Simulation summary

Compound, Symmetry, Method, Result
MgPtGa₂, Fm-3m, "r²SCAN, from the optical spectrum", plasma energy of the free electrons 5.83 eV
Li₂HfCl₆, C2/m, "r²SCAN, of the electrons alone, at long wavelengths", birefringence 0.087; refractive index 1.749
Rb₂Na₃(CN₂)₂(N₃), Fmmm, r²SCAN, computed least direct gap 3.52 eV
MgRh₂Ge, Fm-3m, r²SCAN, phonon-limited resistivity at 300 K along the best direction in r2SCAN 9.64 μΩ cm
La₂CuTaN₄, P4/mmm, r²SCAN, energy of formation -1.23 eV/atom
In₃AlAsP₃, Pmm2, HSE06, energy of formation -0.42 eV/atom
SnP, I4mm, r²SCAN, volume 22.4 Å³/atom
Na₄MoO₅, I4, G₀W₀@r²SCAN (with r²SCAN's spin-orbit coupling added), computed least direct gap by G0W0 with spin-orbit coupling 5.41 eV; computed excess of the least direct gap over the band gap by G0W0 with spin-orbit coupling 0.00 eV
Rb₂Cu₂TiSe₄, P4₂/nnm, r²SCAN+rVV10, net moment 0.00 μB/atom
CsIO₃, I-43m, the Bethe-Salpeter equation (on r²SCAN's bands), binding energy of the lowest singlet exciton by the Bethe-Salpeter equation 0.556 eV; height of the first bright exciton above the lowest singlet 0.000 meV; separation of the lowest singlet from the first that isn't dark 0.000 meV; total oscillator strength of the first bright exciton 2.30 per nm³; best-polarised oscillator strength of the first bright exciton 2.3 per nm³; height of the lowest singlet exciton above the lowest triplet 533.9 meV
CaSn₂N₂, P-3m1, HSE06, net moment 0.00 μB/atom
KAu₄In₆, P-6m2, r²SCAN, density 9.82 g/cm³; cohesive energy 2.97 eV/atom; states at Fermi level 0.31 per eV per atom